Computed values

| formula | space group | case | method | remark | result |
|---|---|---|---|---|---|
| Y₂GeC | P6₃/mmc, no. 194 | - | r²SCAN | - | density 5.210 g/cm³; average nearest-neighbour interatomic distance 2.649 Å; cell length a 3.602 Å; c-axis lattice parameter 14.89 Å; mean Ge-site bond distance (CN = 12) 3.377 Å |
| Y6Au4AlGa | Cmmm | - | r²SCAN | - | theoretical E_g 0.00 eV |
| Cs2LiRhF6 | P-3m1 | +2% uniaxial strain along [11-20] | EV93 | doubtful | electron band mass 7.42 m0 |
| PdSnS₄ | P2/m, no. 10 | - | rev-vdW-DF2 | - | ΔE_f -0.43 eV atom⁻¹ |
| In₄SnSe₈ | R3m, no. 160 | - | GGA-PBEsol | - | ΔE_f -0.45 eV atom⁻¹ |
| LaCoNiGa₅ | C2/m, no. 12 | - | HSE12 | doubtful: it includes the strain energy of another functional's geometry | energy difference ΔE with respect to the Imm2 ordered configuration -4.370 meV per atom |
| Pb₃Sn₃S₄Se₂ | P3m1, no. 156 | - | HSE | doubtful: the cells may differ in a second way, such as a distortion that only some of them made, so their differences needn't come from the stated change | theoretical smallest direct gap 0.405 eV |
| carbon disulphide | Cmce, no. 64 | - | HSE06+D3 | - | theoretical E_g 4.25 eV |
| RhNi3Cu4 | I4/mmm | at 15 GPa | DFT-LDA | - | magnetic moment 0.07 μB/atom |
| C₂H₃P | Cmc2₁, no. 36 | at 4.5 GPa | vdW-DF-C09 | without LO-TO splitting | highest Γ-point phonon frequency 2875 cm^-1 |
| CuHg₂AlTe₄ | Pmn2₁, no. 31 | - | GW (G0W0@HSE06) | - | strong-absorption onset (α = 10 μm⁻¹) 2.216 eV; optical reflectance for 589 nm light 32.57 %; optical constant n at 589 nm 3.630; extinction coefficient at 589 nm 0.314; optical constant n at 193 nm 1.753; extinction coefficient at 193 nm 2.273 |
| Ru₂RhNi₂Ga₅ | R3̄m, no. 166 | [0001] axis strained by +1%, remaining dimensions unchanged | GGA-PBEsol | - | DOS within ~0.2 eV of E_F 0.424 states/eV per atom; strain-induced change in total energy 1.004 meV per atom; uniaxial stress (tension positive) 2.942 GPa |